Simulation summary

| compound | space group | method | plasma frequency ω$_{p}$ [eV] | RMS Fermi velocity [×10⁵ m/s] | interconnect figure of merit ρλ [×10⁻¹⁶ Ω m²] | smallest principal plasma frequency [eV] | maximum plasma frequency [eV] | product of bulk resistivity and mean free path (ρ$_{0λ}$) along the optimal axis [×10⁻¹⁶ Ω m²] |
|---|---|---|---|---|---|---|---|---|
| MgPdAuZn | Pmmm | r²SCAN | 7.84 | 10.7 | 8.84 | 7.38 | 8.12 | 8.02 |